When interstitial C at the full screw dislocation core in Si (No. 227) (Burgers vector 1/2⟨110⟩, line along ⟨110⟩, core structure: glide set, reconstructed with a double period, one defect per 15.4 Å of line) is calculated with DFT-r2SCAN, the nearest-neighbor distance of C in bulk, q = 0 is 1.73 Å, the Löwdin partial charge of C in the bulk for the 0 charge state is -1.02 e and the ΔV_rel (bulk, q = 0) is 7.9 Å3.
When C_As at the perfect screw dislocation in GaAs (No. 216) (Burgers vector 1/2⟨110⟩, line along ⟨110⟩, core structure: glide set, reconstructed with a double period, one defect per 16.0 Å of line) is calculated with DFT-r2SCAN, the nearest-neighbor distance of C in bulk, q = -1 is 2.04 Å and the Löwdin partial charge of C in the bulk for the -1 charge state is -0.75 e.